Simulation summary

formula, symmetry, case, method, remark, result
ordered InP0.5Sb0.5, P1, "neutral In on the Sb site (InSb) (site 1 of 2), supercell of 32 atoms", DFT-r2SCAN, -, theoretical energy gap between occupied and unoccupied states 0.082 eV
CoC14N2H18O5, Pm, "substitutional P on the O site (PO) (site 1 of 5), 1/5 substitution", DFT (LDA), -, theoretical energy gap between occupied and unoccupied states 0.310 eV
In5GaP4As2, P3m1, "neutral interstitial As (As_i), supercell of 36 atoms", DFT-HSE06, -, theoretical energy gap between occupied and unoccupied states 0.000 eV
Hg5ZnTe6, Pmm2, -, DFT-r2SCAN, -, theoretical energy gap between occupied and unoccupied states 0.000 eV
Mg2SiO4, P-3m1, "substitutional Cu on the Mg site (CuMg) (site 2 of 2), 1/12 substitution", DFT-r2SCAN, -, theoretical energy gap between occupied and unoccupied states 0.932 eV
Ba2CaPd3O6, Fmmm, "substitutional Bi on the Pd site (BiPd) (site 2 of 2), 1/6 substitution", DD-r2SCANH, -, theoretical energy gap between occupied and unoccupied states 1.353 eV; total spin moment ms of the cell 1 Bohr magnetons; largest local magnetic moment (spin contribution) 0.278 Bohr magnetons
Sn3As2Se6, P-3, "substitutional Sb on the Sn site (SbSn) (6-fold site), 1/9 substitution", MS-PBEl, -, theoretical energy gap between occupied and unoccupied states 0.000 eV
ordered Ga1.25Al0.75NP, R3m, "substitutional As on the N site (AsN) (site 2 of 4), 1/12 substitution", DFT-r2SCAN, -, theoretical energy gap between occupied and unoccupied states 0.000 eV
ordered Zr0.5Ti0.5S2, C2/m, "substitutional As on the S site (AsS) (next to 2 Ti and 1 Zr), 1/24 substitution", vdW-DF2, -, theoretical energy gap between occupied and unoccupied states 0.000 eV
Lu4PtCd, F-43m, "neutral interstitial Cd (Cd_i), supercell of 24 atoms", DFT-HSE06, "doubtful: the moment doesn't fit the electron count, so bands are partly filled on this k-mesh", theoretical energy gap between occupied and unoccupied states 0.000 eV; total spin moment ms of the cell 2.25 Bohr magnetons; largest local magnetic moment (spin contribution) 0.084 Bohr magnetons
BaMgS2O8, R-3, "neutral Ba vacancy (VBa), supercell of 48 atoms", DD-PBE0, "doubtful: the k-mesh, or the interpolation on it, may be too coarse", theoretical energy gap between occupied and unoccupied states 0.971 eV
InGa2AlAs4, Pm, "Si substituting for Al, 1 in 4", DFT-PBEsol, -, theoretical energy gap between occupied and unoccupied states 0.000 eV
ordered WS1.5Se0.5, P3m1, "substitutional Ta on the W site (TaW) (next to 3 S and 3 Se), dopant: Ta, 25%", HSE03, "doubtful: the moment doesn't fit the electron count, so bands are partly filled on this k-mesh", theoretical energy gap between occupied and unoccupied states 0.000 eV; total spin moment ms of the cell 0.520 Bohr magnetons; largest local magnetic moment (spin contribution) 0.301 Bohr magnetons
CuSbS, Pnma, "Nb substituting for Sb, 1 in 8", DFT-PBEsol, "doubtful: the moment doesn't fit the electron count, so bands are partly filled on this k-mesh", theoretical energy gap between occupied and unoccupied states 0.000 eV
ordered In0.75Al0.25As, Pm, "substitutional Cd on the Al site (CdAl) (site 1 of 2), 1/4 substitution", TM, -, theoretical energy gap between occupied and unoccupied states 0.000 eV
ordered PbS0.25Se0.5Te0.25, P2/m, "substitutional I on the Te site (ITe), 1/4 substitution", DFT-PBEsol, -, theoretical energy gap between occupied and unoccupied states 0.000 eV